crystal; functional; elastic tensor component C13 [GPa]; elastic tensor component C33 [GPa]; elastic tensor component C44 [GPa]; polycrystalline Poisson's ratio ν (Hill average); polycrystalline P-wave velocity [km s⁻¹]; transverse elastic wave velocity in the polycrystal [km s⁻¹]
epsilon-titanium hydride; DFT-PBEsol; 127.1; 169.6; 21.03; 0.420; 6.827; 2.542